DFT results

the intermediate in the aqueous cleavage of the Ga-O bond of Ga(OH)2(H2O)-OIn(OH)2(H2O) (a cluster model of an oxide of In, Ga, Zn or Sn, such as IGZO or ITO) by oxalic acid, 3 further explicit waters, etchant at 1 mol/L, a path on which the metal first binds the new group; at this point: with the bond whole and a new group other than water on the metal / ωB97M-V/SMD//B3LYP-D4 / Wiberg bond order (WBO) of the gallium–oxygen bond to the leaving group 0.43 / intrinsic atomic orbital (IAO) charge on the Ga center 1.32 e / net atomic charge of the leaving O from IAO population analysis -0.83 e
second transition state in the aqueous cleavage of the Ga-O bond of Ga(OH)2(H2O)-OSn(OH)3 (a cluster model of an oxide of In, Ga, Zn or Sn, such as IGZO or ITO) by H2O2 (keeping its O-O bond), 3 further explicit waters, etchant at 1 mol/L, a path on which the metal first binds the new group; at this point: Ga-O breaks / ωB97M-V/SMD//B3LYP-D4 / Wiberg bond order (WBO) of the gallium–oxygen bond to the leaving group 0.18